Computed values

At the B3LYP-D4/C-PCM level, the cleavage of the Ga–N bond by aqueous OH⁻ in the GaCl₂(H₂O)-NH₂ cluster model of GaN (with 3 extra water molecules treated explicitly, 1 mol L⁻¹ etchant, via hydrolysis) (remark: this method missed its lab check; the metal has fewer neighbors than in many solids, so may react far more easily than its film; the metal may hold too few waters; ωB97M-V's barriers on metals are below measured ones) shows a Gibbs energy rise at 25 °C (between the two points that set ωB97M-V's barrier) of 27.6 kJ/mol.
According to B3LYP-D4/C-PCM, the aqueous cleavage of the Si-O bond of Si(OH)3-OH by HF2⁻ (no further explicit waters, etchant at 1 mol/L, associative path) (remark: this method missed its lab check; with so few waters the separated reactants lie too high, so the etchant seems too reactive) has a Gibbs energy rise at 25 °C (between the two points that set ωB97M-V's barrier) of 48.2 kJ/mol.
According to B3LYP-D4/C-PCM, the aqueous cleavage of the Si-Si bond of SiH3-SiH3 (a cluster model of silicon) by HF with H3O⁺ (1 M pre-complexed etchant, +3 explicit H2O, direct reaction, no adduct formed) (remark: this method missed its lab check) has a Gibbs energy rise at 25 °C (between the two points that set ωB97M-V's barrier) of 153.8 kJ/mol.
According to B3LYP-D4/C-PCM, the H₃PO₄-assisted Si-O hydrolysis step in aqueous etching of SiO₂ (modeled by the Si(OSiH₃)₃-OH cluster) (3 additional explicit water molecules, 1 M etchant, associative mechanism) (remark: this method missed its lab check) has a Gibbs energy rise at 25 °C (between the two points that set ωB97M-V's barrier) of 81.1 kJ/mol.
At the B3LYP-D4/C-PCM level, the aqueous cleavage of the Si-N bond of Si(NHSiH3)3-NH2 (a cluster model of silicon nitride) by water (helped by acetic acid) (3 additional explicit water molecules, 1 M etchant, associative mechanism) (remark: this method missed its lab check; ωB97M-V's Si-N barriers are far below those from measured etch rates) shows a Gibbs energy rise at 25 °C (between the two points that set ωB97M-V's barrier) of 54.6 kJ/mol.
At the B3LYP-D4/C-PCM level, B-O bond breaking by H2O in the water-solvated B(OH)₂-OB(OH)₂ cluster model of B₂O₃ (microsolvated by 3 additional waters, in pure water, associative channel) (remark: this method missed its lab check) shows a Gibbs energy rise at 25 °C (between the two points that set ωB97M-V's barrier) of 47.0 kJ/mol.
At the B3LYP-D4/C-PCM level, the aqueous cleavage of the Si-O bond of Si(OH)2-O in the ring Si(OH)2O(Si(OH)2O)3 (a cluster model of SiO2) by F⁻ (3 additional explicit water molecules, 1 M etchant, associative mechanism) (remark: this method missed its lab check) shows a Gibbs energy rise at 25 °C (between the two points that set ωB97M-V's barrier) of 66.0 kJ/mol.
At the B3LYP-D4/C-PCM level, the attack of aqueous OH⁻ on SiGe beneath its native oxide (modeled by the Ge(OSiH₃)₂(SiH₃)-SiH₃ cluster) with rupture of the Ge–Si bond (3 additional explicit water molecules, 1 M etchant, associative mechanism) (remark: this method missed its lab check; rough, as its top isn't a saddle; ωB97M-V's barriers for Ge and SiGe are far above those from measured etch rates) shows a Gibbs energy rise at 25 °C (between the two points that set ωB97M-V's barrier) of 83.4 kJ/mol.
According to B3LYP-D4/C-PCM, the aqueous cleavage of the Si-Si bond of SiH(NH2)2-SiH3 (a cluster model of silicon-rich nitride) by HF2⁻ (3 additional explicit water molecules, 1 M etchant, associative mechanism) (remark: this method missed its lab check; probably overstates the barrier, as another protonated group would leave first) has a Gibbs energy rise at 25 °C (between the two points that set ωB97M-V's barrier) of 68.1 kJ/mol.
At the B3LYP-D4/C-PCM level, Ge-H cleavage in GeH(GeH₃)₂-H by F⁻ (Ge cluster model, aqueous) (1 further explicit water, etchant at 1 mol/L, direct path with no adduct) (remark: this method missed its lab check; with so few waters the separated reactants lie too high, so the etchant seems too reactive; ωB97M-V's barriers for Ge and SiGe are far above those from measured etch rates) shows a Gibbs energy rise at 25 °C (between the two points that set ωB97M-V's barrier) of 153.3 kJ/mol.
At the B3LYP-D4/C-PCM level, Si–N bond cleavage by H2O, aided by H₂PO₄⁻(aq), in the Si(OH)₃-NH₂ cluster model of silicon nitride (3 additional explicit water molecules, 1 M etchant, associative mechanism) (remark: this method missed its lab check; ωB97M-V's Si-N barriers are far below those from measured etch rates) shows a Gibbs energy rise at 25 °C (between the two points that set ωB97M-V's barrier) of 16.6 kJ/mol.
According to B3LYP-D4/C-PCM, the aqueous oxidation of the Ge-H bond of Ge(GeH3)2(SiH3)-H (a cluster model of SiGe) by H2O2 (3 further explicit waters, etchant at 1 mol/L, one-step oxidation) (remark: this method missed its lab check; B3LYP-D4 and ωB97M-V disagree, so the saddle may be misplaced; ωB97M-V's barriers for Ge and SiGe are far above those from measured etch rates) has a Gibbs energy rise at 25 °C (between the two points that set ωB97M-V's barrier) of 112.6 kJ/mol.